Calculated properties

## TiTaGe₂Si₂ (space group F222, orthorhombic), applied [010]–[001] shear of +3%
DFT (PBEsol) results
electronic DOS in a window of about ±0.2 eV centered on the Fermi energy: 0.283 states/eV per atom
E(ε) − E(0): 3.669 meV/atom
τ: 2.633 GPa

## TiAl₂ (space group Cmmm, orthorhombic)
PW91 results
electronic DOS in a window of about ±0.2 eV centered on the Fermi energy: 0.427 states/eV per atom

## WMoC2 (space group Pmm2), +2.25% shear strain between [100] and [010]
DFT (PBEsol) results
electronic DOS in a window of about ±0.2 eV centered on the Fermi energy: 0.188 states/eV per atom
mean carrier speed at the Fermi energy: 5.057 10⁵ m/s
E(ε) − E(0): 4.850 meV/atom
τ: 6.713 GPa

## GdYO2 (space group R3m), -1% biaxial strain in the (0001) plane
DFT (PBE) results
remark: doubtful
electronic DOS in a window of about ±0.2 eV centered on the Fermi energy: 0.771 states/eV per atom
spin polarisation near the Fermi level: 8.81 %